Computed values

Within ωB97M-V/C-PCM//B3LYP-D4, Si–Si bond oxidation in SiH(SiH3)2-SiH3 (Si cluster model) by aqueous HO2⁻ (no further explicit waters, etchant at 1 mol/L, an alternative to the lowest path found, multistep oxidation) (remark: this method missed its lab check; rough, as a constrained structure stands in for a saddle; with so few waters the barrier may be far off) is found to have a Gibbs energy barrier at 25 °C (largest rise from the reactants or any minimum reached first) of 30.3 kJ/mol. Within ωB97M-V/SMD//B3LYP-D4, the Ge-Ge bond oxidation of GeH(GeH3)(OH)-GeH3 (germanium cluster model) by H2O2 with NH3 in aqueous solution (3 further explicit waters, etchant at 1 mol/L, its parts already together, an alternative to the lowest path found, multistep oxidation) (remark: this method missed its lab check; ωB97M-V's barriers for Ge and SiGe are far above those from measured etch rates) is found to have a Gibbs energy barrier at 25 °C (largest rise from the reactants or any minimum reached first) of 118.6 kJ/mol. Si-C bond rupture in the SiF3-CH2OH model cluster by HF(aq), representing a pristine or plasma-processed low-k film (3 further explicit waters, etchant at 1 mol/L, associative path) was studied in DLPNO-CCSD(T)/CBS//B3LYP-D4 plus ωB97M-V/SMD solvation (remark: this method missed its lab check), where its Gibbs energy barrier at 25 °C (largest rise from the reactants or any minimum reached first) equals 132.4 kJ/mol and its log10 of the Eyring rate per bond in s⁻¹ (25 °C, 1 mol/L of etchant) equals -10.4. oxidation in aqueous solution of the Si-Si bond in SiF-Si at a corner atom of a ten-silicon-atom cage capped with H, mimicking a (111) face, by ClO⁻ ions (3 further explicit waters, etchant at 1 mol/L, multistep oxidation) was studied in r²SCAN-D4/SMD//B3LYP-D4 (remark: this method missed its lab check; the vibrations don't confirm a saddle; only the oxidant's O transfer was searched, and its Cl transfer may be much faster), where its Gibbs energy barrier at 25 °C (largest rise from the reactants or any minimum reached first) equals 42.7 kJ/mol and its log10 of the Eyring rate per bond in s⁻¹ (25 °C, 1 mol/L of etchant) equals 5.3. the aqueous-phase reaction of HF with the cyclic silicon nitride cluster SiF2NH(SiH2NH)3 that breaks the Si–N bond of SiF2-NH (3 further explicit waters, etchant at 1 mol/L, an alternative to the lowest path found, associative path) was studied in PBE0-D3(BJ)/SMD//B3LYP-D4 (remark: this method missed its lab check; ωB97M-V's Si-N barriers are far below those from measured etch rates), where its Gibbs energy barrier at 25 °C (largest rise from the reactants or any minimum reached first) equals 36.2 kJ/mol. the aqueous cleavage of the Ge-Si bond of Ge(OH)3-SiH3 (a cluster model of SiGe) by acid hydrolysis with H3O⁺ (3 further explicit waters, etchant at 1 mol/L, an alternative to the lowest path found, direct path with no adduct) was studied in LC-ωPBE-D3(BJ)/SMD//B3LYP-D4 (remark: this method missed its lab check; probably too high, as the hydronium must stay beside the bond; ωB97M-V's barriers for Ge and SiGe are far above those from measured etch rates), where its Gibbs energy barrier at 25 °C (largest rise from the reactants or any minimum reached first) equals 237.8 kJ/mol. Within LC-ωPBE-D3(BJ)/SMD//B3LYP-D4, H3O⁺-promoted hydrolysis of the Si–F bond of Si(OH)3-F in aqueous acid (2 further explicit waters, etchant at 1 mol/L, associative path) (remark: this method missed its lab check; probably too high, as the hydronium must stay beside the bond) is found to have a Gibbs energy barrier at 25 °C (largest rise from the reactants or any minimum reached first) of 87.7 kJ/mol and a log10 of the Eyring rate per bond in s⁻¹ (25 °C, 1 mol/L of etchant) of -2.6. F⁻-induced Si–O bond scission in the SiO2 model cluster SiF3-OSi(OH)3 in water (6 further explicit waters, etchant at 1 mol/L, an alternative to the lowest path found, associative path) was studied in r²SCAN-D4/SMD//B3LYP-D4 (remark: this method missed its lab check), where its Gibbs energy barrier at 25 °C (largest rise from the reactants or any minimum reached first) equals 31.4 kJ/mol. Within r²SCAN-D4/SMD//B3LYP-D4, the aqueous oxidation of the Ge-H bond of GeH2(GeH3)-H (a cluster model of germanium) by peracetic acid with HF (3 further explicit waters, etchant at 1 mol/L, its parts already together, one-step oxidation) (remark: this method missed its lab check; B3LYP-D4 and ωB97M-V disagree, so the saddle may be misplaced; ωB97M-V's barriers for Ge and SiGe are far above those from measured etch rates) is found to have a Gibbs energy barrier at 25 °C (largest rise from the reactants or any minimum reached first) of 69.5 kJ/mol and a log10 of the Eyring rate per bond in s⁻¹ (25 °C, 1 mol/L of preassociated etchant) of 0.6. the oxidation of the Ga–As bond in the GaAs cluster model Ga(OH)2(H2O)-AsH2 by Cl2 in aqueous solution (3 further explicit waters, etchant at 1 mol/L, multistep oxidation) was studied in PBE0-D3(BJ)/SMD//B3LYP-D4 (remark: this method missed its lab check; rough, as its top isn't a saddle; the metal has fewer neighbors than in many solids, so may react far more easily than its film; the metal may hold too few waters; ωB97M-V's barriers on metals are below measured ones), where its Gibbs energy barrier at 25 °C (largest rise from the reactants or any minimum reached first) equals 12.5 kJ/mol and its log10 of the Eyring rate per bond in s⁻¹ (25 °C, 1 mol/L of etchant) equals 10.6. the reaction in which HCl cleaves the Ta–N bond of TaO(OH)2-NHTaO(OH)2, a model fragment of an oxidised tantalum nitride surface, in an aqueous medium (3 further explicit waters, etchant at 1 mol/L, its parts already together, a path on which the metal first binds the new group) was studied in ωB97M-V/C-PCM//B3LYP-D4 (remark: this method missed its lab check; the metal has fewer neighbors than in many solids, so may react far more easily than its film; the metal may hold too few waters; ωB97M-V's barriers on metals are below measured ones; forms with a further bridge, which can be much lower, were left out), where its Gibbs energy barrier at 25 °C (largest rise from the reactants or any minimum reached first) equals 57.2 kJ/mol and its log10 of the Eyring rate per bond in s⁻¹ (25 °C, 1 mol/L of preassociated etchant) equals 2.8. the cleavage of the Si–O bond by aqueous OH⁻ in the Si(OH)F2-OSiH3 cluster model of SiO2 (6 further explicit waters, etchant at 1 mol/L, an alternative to the lowest path found, associative path) was studied in PBE0-D3(BJ)/SMD//B3LYP-D4 (remark: this method missed its lab check), where its Gibbs energy barrier at 25 °C (largest rise from the reactants or any minimum reached first) equals 54.5 kJ/mol.